DFT results

Within PBEsol on HSE06 geometries, the Ta$_{\mathrm{Hf}}$–Y$_{\mathrm{Hf}}$ complex in o-HfO$_{2}$ [Pca2$_{1}$, no. 29] (charge +1, spin 1/2, about C1 symmetry, nucleus: O with 2 Hf at 2.11 to 2.15 Å, 1 Y at 2.37 Å and 1 O at 2.38 Å, with the most spin) (remark: the electron may be partly the host's own) is found to have an isotropic ¹⁷O hyperfine constant A$_{iso}$ of -24.2 MHz, an electron–nuclear dipolar coupling constant T for ¹⁷O (A∥ = A$_{iso}$ + 2T) of -70.0 MHz, an electric quadrupole interaction constant eQV_zz/h of O-17 of -6.98 MHz and a N↑ − N↓ in the atom's Voronoi cell of 0.462 electrons.
Within PBEsol on HSE06 geometries, the Mn$_{\mathrm{Zr}}$ defect in monoclinic ZrO$_{2}$ [P2$_{1}$/c, no. 14] (charge +2, spin 1/2, about C1 symmetry, nucleus: O with 3 Zr at 2.06 to 2.14 Å, 5.3 Å from the atom with the most spin) (remark: the ground state is unsure; may be spin-contaminated) is found to have an isotropic ¹⁷O hyperfine constant A$_{iso}$ of 6.78 MHz, an electron–nuclear dipolar coupling constant T for ¹⁷O (A∥ = A$_{iso}$ + 2T) of 13.8 MHz, an electric quadrupole interaction constant eQV_zz/h of O-17 of -0.91 MHz and a N↑ − N↓ in the atom's Voronoi cell of -0.091 electrons.